First-principles data

Within PBEsol, Cs3AgAuCl2Br3 (I4mm) (remark: doubtful: the cell and its end members may not have kept one structure) is found to have an energy of mixing from Cs3Ag2Cl2Br3 and Cs3Au2Cl2Br3 in the I4/mmm structure of 0.680 meV/atom.